Task: estimate the MACE-MPA-0 (machine-learned potential) result for CrFeCo$_3$Cu$_3$ (P-4m2, No. 115).
Answer: lowest optical phonon frequency at Γ (imaginary shown as negative) 119.6 cm-1